First-principles data

Crystal & Space group & Method & C$_{44}$ [GPa] & Polycrystalline Poisson's ratio ν (Hill average) & Longitudinal wave velocity of the polycrystalline aggregate [km s⁻¹] & Transverse sound velocity v$_{t}$ of the polycrystalline aggregate [km s⁻¹] & Debye temperature (elastic) [K] \\
\hline
Ba$_{2}$RbSbO & P4/mmm, tetragonal & PBEsol & 20.13 & 0.238 & 3.683 & 2.160 & 226.9 \\